Calculated properties

Compound & System & Method & Remark & Initial-state Zn 1s core-level shift (CLS) from the mean Zn binding energy in the defect-free film [eV] & Initial-state Zn 1s core-level binding energy shift relative to the same atom in the defect-free structure [eV] \\
\hline
amorphous gallium-zinc oxide (1:1 Ga:Zn) & Zn atom (bonded to 4 O; 3.57 Å from the defect) at an O vacancy holding two H (charge +2; as one H on metal and a hydroxyl; the missing O was bonded to 2 Ga and 1 Zn; nearest metals Ga at 1.7 Å, Ga at 2.1 Å, Zn at 2.2 Å, Zn at 3.3 Å and Zn at 3.5 Å) & r2SCAN meta-GGA & not checked against measurements; a learned potential made the glass; without the cell's charged background, about 0.2 eV higher per unit of positive charge; with the core hole its sign may differ & 0.32 & 0.04 \\
amorphous In-Ga-Zn oxide (In:Ga:Zn = 3:1:2) & Zn atom (bonded to 4 O; 3.40 Å from the defect) at an O vacancy (charge 0; the missing O was bonded to 1 In and 3 Zn; nearest metals In at 1.7 Å, Zn at 2.0 Å, Zn at 2.3 Å, Zn at 2.5 Å and Zn at 3.4 Å) & r2SCAN meta-GGA & not checked against measurements; a learned potential made the glass; it may ionize in a larger cell; with the core hole its sign may differ & 0.12 & 0.01 \\
a-InGaZnO$_{4}$ model prepared by cooling at 270 K/ps & Zn atom (bonded to 4 O; 3.61 Å from the defect) at an O vacancy holding one H (charge -1; as H on metal; the missing O was bonded to 1 In and 3 Zn; nearest metals In at 1.6 Å, In at 1.8 Å, Zn at 2.0 Å, Zn at 3.6 Å and In at 3.9 Å) & r2SCAN meta-GGA & not checked against measurements; a learned potential made the glass; metals trap two of the electrons, and in HSE06 such forms are almost never as stable as charge +1; includes a lasting rearrangement of the glass; without the cell's charged background, about 0.2 eV higher per unit of positive charge; with the core hole its sign may differ & -0.39 & -0.34 \\
amorphous gallium-zinc oxide (1:2 Ga:Zn) & Zn atom (bonded to 4 O; 3.69 Å from the defect) at an O vacancy (charge 0; the missing O was bonded to 4 Zn; nearest metals Zn at 1.5 Å, Zn at 1.5 Å, Zn at 1.8 Å, Ga at 2.9 Å and Zn at 3.0 Å) & r2SCAN meta-GGA & not checked against measurements; a learned potential made the glass; with the core hole its sign may differ & 0.46 & -0.27 \\
amorphous In-Ga-Zn oxide (In:Ga:Zn = 2:1:1) & Zn atom (bonded to 4 O; 3.52 Å from the defect) at an O vacancy holding two H (charge +2; as one H on metal and a hydroxyl; the missing O was bonded to 1 In, 1 Ga and 2 Zn; nearest metals In at 1.8 Å, Zn at 2.0 Å, Zn at 2.2 Å, Ga at 2.4 Å and Zn at 3.6 Å) & r2SCAN meta-GGA & not checked against measurements; a learned potential made the glass; without the cell's charged background, about 0.2 eV higher per unit of positive charge; with the core hole its sign may differ & -0.09 & -0.10 \\
amorphous In-Ga-Zn oxide (In:Ga:Zn = 5:1:3) & Zn atom (bonded to 3 O; 3.31 Å from the defect) at interstitial H (charge -1; as a hydroxyl; nearest metals Zn at 2.4 Å, Zn at 2.4 Å, In at 2.7 Å, In at 2.7 Å and Ga at 2.7 Å) & r2SCAN meta-GGA & not checked against measurements; a learned potential made the glass; it may ionize in a larger cell; metals trap two of the electrons, and in HSE06 such forms are almost never as stable as charge +1; without the cell's charged background, about 0.2 eV higher per unit of positive charge; with the core hole its sign may differ & 0.88 & -0.08 \\
amorphous mixed oxide of indium, gallium and zinc in the atomic proportions 5:1:6 & Zn atom (bonded to 4 O; 2.39 Å from the defect) at interstitial H (charge -1; as a hydroxyl; nearest metals Zn at 2.4 Å, Ga at 2.5 Å, Zn at 2.6 Å, In at 2.8 Å and In at 3.0 Å) & r2SCAN meta-GGA & not checked against measurements; a learned potential made the glass; it may ionize in a larger cell; metals trap two of the electrons, and in HSE06 such forms are almost never as stable as charge +1; without the cell's charged background, about 0.2 eV higher per unit of positive charge; with the core hole its sign may differ & 0.10 & 0.10 \\
amorphous mixed oxide of indium, gallium and zinc in the atomic proportions 1:1:2 & Zn atom (bonded to 4 O; 2.57 Å from the defect) at interstitial H (charge +1; as a hydroxyl; nearest metals Zn at 2.5 Å, Zn at 2.6 Å, Zn at 2.6 Å, Zn at 2.9 Å and Zn at 3.0 Å) & r2SCAN meta-GGA & not checked against measurements; a learned potential made the glass; includes a lasting rearrangement of the glass; without the cell's charged background, about 0.2 eV higher per unit of positive charge; with the core hole its sign may differ & -0.08 & 0.06 \\
amorphous indium-zinc oxide (1:1 In:Zn) & Zn atom (bonded to 4 O; 3.58 Å from the defect) at interstitial H (charge -1; as a hydroxyl; nearest metals Zn at 2.5 Å, In at 2.6 Å, In at 2.7 Å, Zn at 2.8 Å and In at 2.8 Å) & r2SCAN meta-GGA & not checked against measurements; a learned potential made the glass; it may ionize in a larger cell; metals trap two of the electrons, and in HSE06 such forms are almost never as stable as charge +1; includes a lasting rearrangement of the glass; without the cell's charged background, about 0.2 eV higher per unit of positive charge; with the core hole its sign may differ & -0.05 & 0.09 \\
amorphous mixed oxide of indium, gallium and zinc in the atomic proportions 2:1:2 & Zn atom (bonded to 4 O; 3.64 Å from the defect) at interstitial H (charge +1; as a hydroxyl; nearest metals Ga at 2.4 Å, In at 2.4 Å, In at 2.7 Å, Zn at 2.8 Å and Zn at 3.0 Å) & r2SCAN meta-GGA & not checked against measurements; a learned potential made the glass; without the cell's charged background, about 0.2 eV higher per unit of positive charge; with the core hole its sign may differ & 0.12 & 0.01 \\
amorphous mixed oxide of indium, gallium and zinc in the atomic proportions 1:3:6 & Zn atom (bonded to 4 O; 3.99 Å from the defect) at interstitial H (charge -1; as a hydroxyl; nearest metals Zn at 2.5 Å, Ga at 2.5 Å, In at 2.6 Å, Zn at 2.6 Å and Zn at 2.9 Å) & r2SCAN meta-GGA & not checked against measurements; a learned potential made the glass; metals trap two of the electrons, and in HSE06 such forms are almost never as stable as charge +1; includes a lasting rearrangement of the glass; without the cell's charged background, about 0.2 eV higher per unit of positive charge; with the core hole its sign may differ & -0.24 & 0.02 \\
amorphous mixed oxide of indium, gallium and zinc in the atomic proportions 1:2:1 & Zn atom (bonded to 5 O; 3.92 Å from the defect) at interstitial H (charge +1; as a hydroxyl; nearest metals Zn at 2.4 Å, Ga at 2.4 Å, In at 2.4 Å, Ga at 2.8 Å and In at 2.8 Å) & r2SCAN meta-GGA & not checked against measurements; a learned potential made the glass; without the cell's charged background, about 0.2 eV higher per unit of positive charge; with the core hole its sign may differ & -0.26 & -0.04 \\
amorphous mixed oxide of indium, gallium and zinc in the atomic proportions 1:3:2 & Zn atom (bonded to 4 O; 2.23 Å from the defect) at interstitial H (charge -1; as a hydroxyl; nearest metals Zn at 2.2 Å, Ga at 2.5 Å, Ga at 2.7 Å, In at 2.8 Å and Ga at 3.0 Å) & r2SCAN meta-GGA & not checked against measurements; a learned potential made the glass; it may ionize in a larger cell; metals trap two of the electrons, and in HSE06 such forms are almost never as stable as charge +1; includes a lasting rearrangement of the glass; without the cell's charged background, about 0.2 eV higher per unit of positive charge; with the core hole its sign may differ & 0.06 & 0.33 \\
amorphous gallium-zinc oxide (2:1 Ga:Zn) & Zn atom (bonded to 4 O; 3.75 Å from the defect) at an O vacancy holding one H (charge +1; as H on metal; the missing O was bonded to 3 Ga; nearest metals Ga at 1.8 Å, Ga at 2.0 Å, Ga at 2.3 Å, Ga at 3.3 Å and Zn at 3.4 Å) & r2SCAN meta-GGA & not checked against measurements; a learned potential made the glass; without the cell's charged background, about 0.2 eV higher per unit of positive charge; with the core hole its sign may differ & -0.01 & 0.01 \\
amorphous mixed oxide of indium, gallium and zinc in the atomic proportions 2:1:3 & Zn atom (bonded to 4 O; 3.24 Å from the defect) at interstitial H (charge -1; as H on metal; nearest metals Ga at 1.7 Å, Zn at 2.0 Å, Zn at 2.4 Å, Zn at 2.8 Å and Zn at 3.2 Å) & r2SCAN meta-GGA & not checked against measurements; a learned potential made the glass; usually not the lowest form at this charge; without the cell's charged background, about 0.2 eV higher per unit of positive charge; with the core hole its sign may differ & 0.14 & -0.05 \\
amorphous mixed oxide of indium, gallium and zinc in the atomic proportions 1:1:4 & Zn atom (bonded to 4 O; 3.89 Å from the defect) (the higher in shift of 2 such) at an O vacancy holding one H (charge -1; as H on metal; the missing O was bonded to 1 In and 3 Zn; nearest metals Ga at 1.5 Å, In at 1.8 Å, Zn at 2.5 Å, Zn at 2.6 Å and Zn at 3.3 Å) & r2SCAN meta-GGA & not checked against measurements; a learned potential made the glass; metals trap two of the electrons, and in HSE06 such forms are almost never as stable as charge +1; without the cell's charged background, about 0.2 eV higher per unit of positive charge; with the core hole its sign may differ & 0.34 & -0.14 \\
amorphous mixed oxide of indium, gallium and zinc in the atomic proportions 3:1:1 & Zn atom (bonded to 4 O; 2.78 Å from the defect) (the higher in shift of 2 such) at an O vacancy holding two H (charge 0; as two H on metals; the missing O was bonded to 1 In and 3 Zn; nearest metals Zn at 1.9 Å, Zn at 2.1 Å, In at 2.1 Å, Zn at 2.8 Å and Zn at 3.3 Å) & r2SCAN meta-GGA & not checked against measurements; a learned potential made the glass; with the core hole its sign may differ & 0.27 & 0.13 \\
amorphous Ga-Zn oxide (Ga:Zn = 1:5) & Zn atom (bonded to 4 O; to 5 O without the defect; 4.00 Å from the defect) at interstitial H (charge -1; as H on metal; nearest metals Zn at 1.6 Å, Zn at 1.7 Å, Zn at 3.2 Å, Zn at 3.2 Å and Zn at 3.2 Å) & r2SCAN meta-GGA & not checked against measurements; a learned potential made the glass; usually not the lowest form at this charge; without the cell's charged background, about 0.2 eV higher per unit of positive charge; with the core hole its sign may differ & 0.40 & 0.01 \\
amorphous mixed oxide of indium, gallium and zinc in the atomic proportions 4:2:3 & Zn atom (bonded to 5 O; 3.62 Å from the defect) at an O vacancy holding two H (charge 0; as two H on metals; the missing O was bonded to 2 In and 2 Ga; nearest metals Ga at 1.7 Å, Ga at 2.2 Å, In at 2.4 Å, In at 2.4 Å and Zn at 3.6 Å) & r2SCAN meta-GGA & not checked against measurements; a learned potential made the glass; with the core hole its sign may differ & -0.14 & 0.07 \\
amorphous In-Zn oxide (In:Zn = 1:2) & Zn atom (neighbours O at 1.85, 1.98 and 2.03 Å; H at 1.69 Å; nearest metal Zn at 2.83 Å; 1.69 Å from the defect) at an O vacancy holding two H (charge +2; as one H on metal and a hydroxyl; the missing O was bonded to 2 In and 2 Zn; nearest metals Zn at 2.0 Å, In at 2.1 Å, In at 2.6 Å, Zn at 3.0 Å and Zn at 3.0 Å) & r2SCAN meta-GGA & not checked against measurements; a learned potential made the glass; without the cell's charged background, about 0.2 eV higher per unit of positive charge; with the core hole its sign may differ & 0.84 & 0.54 \\
amorphous indium-zinc oxide (1:3 In:Zn) & Zn atom (bonded to 4 O; 3.50 Å from the defect) at an O vacancy holding one H (charge -1; as H on metal; the missing O was bonded to 1 In and 3 Zn; nearest metals Zn at 1.5 Å, Zn at 2.0 Å, Zn at 2.1 Å, In at 2.1 Å and In at 3.5 Å) & r2SCAN meta-GGA & not checked against measurements; a learned potential made the glass; it may ionize in a larger cell; metals trap two of the electrons, and in HSE06 such forms are almost never as stable as charge +1; without the cell's charged background, about 0.2 eV higher per unit of positive charge; with the core hole its sign may differ & 0.10 & -0.05 \\
amorphous indium-zinc oxide (1:5 In:Zn) & Zn atom (bonded to 4 O; 3.83 Å from the defect) at an O vacancy (charge +2; the missing O was bonded to 4 Zn; nearest metals Zn at 1.9 Å, Zn at 2.0 Å, Zn at 2.1 Å, Zn at 2.5 Å and Zn at 2.9 Å) & r2SCAN meta-GGA & not checked against measurements; a learned potential made the glass; without the cell's charged background, about 0.2 eV higher per unit of positive charge; with the core hole its sign may differ & -0.22 & 0.08 \\